First-principles data

Calculations on ScPd2Ga on 3C-SiC(110) with r²SCAN yield an energy per unit interface area of 1.82 J m-2.
Calculations on AgInTe₂(110) [I-42d] grown on CdZnTe₂(112) [P-4m2] [zincblende (110)], fit 2 with r2SCAN+rVV10 (remark: not checked against measurements) yield a barrier height for holes going from AgInTe₂ to CdZnTe₂ of 0.23 eV and a barrier height for electrons going from CdZnTe₂ to AgInTe₂ of -0.50 eV.
With r2SCAN+rVV10 with HSE06 band edges, we obtain for R-3c InF3(01-12) on Imma Zn2SnO4(011) [spinel (111)] a barrier height for holes going from InF₃ to Zn₂SnO₄ of -2.01 eV and a barrier height for electrons going from Zn₂SnO₄ to InF₃ of 1.61 eV.
Calculations on I4/mmm WSi2(001) on Ia-3 Lu2O3(100) with r2SCAN+rVV10 (remark: this method failed a lab check: work of separation) yield an interfacial work of separation of 1.62 J m-2.